Computed values

crystal; symmetry; system; theory; cell volume per atom [A^3/atom]
W2MoSe6; P-6m2; -1.5% biaxial strain in the (0001) plane; HSE06+D3; 20.3
CsNaMgPb; Ama2; -; PBEsol; 39.7